{"compound": "dried a-SiO2 with strained, exposed Si atoms and 1.4 free OH groups per nm²", "system": "surface Si atom (bonded to 3 O, and to O of the adsorbate; 1.2 Å below the adsorbate-free surface's top heavy atom) beside reacted Hf(OMe)4 (split into C3H9HfO3 (on O and Si) and CH3O (on Si)), adsorbate coverage of 0.69 per nm²", "method": "r2SCAN+rVV10", "remark": "one small patch, and a learned potential made the glass; the surface is metastable, as it has a lower form; other products may be lower", "minimum bond distance r_min(Si–O) [Å]": 1.58, "Si-O bond length (max) [Å]": 1.64, "interatomic distance of the Si-O bond (substrate to adsorbate) [Å]": 1.63}